| Crystal | Symmetry | Theory | Remark | ΔH_f [eV per atom] |
|---|---|---|---|---|
| Nb2AsP | Imm2, #44 | LAK | doubtful: it includes the strain energy of another functional's geometry | -0.85 |
| Bi2CaBaSb2 | Cm, #8 | PBE | - | -0.51 |
| RuBiO3 | R3m, #160 | AM05 | doubtful: it includes the strain energy of another functional's geometry | -0.83 |
| Ni3Ag3Mn2 | P-4m2, #115 | MACE-MPA-0 (machine-learned potential) | - | 0.17 |
| Ge5Si9 | R3m | MACE-MPA-0 (machine-learned potential) | - | 0.02 |
| EuSr | Cmmm, #65 | r2SCAN | - | 0.00 |
| Pb2W | P6222, #180 | SevenNet-0 (machine-learned potential) | doubtful: it relaxed to a cell whose proportions differ from the given one's by over 8% | 1.19 |
| AlInYSb3 | I4mm, #107 | PET-OMAD-S (machine-learned potential) | - | -0.28 |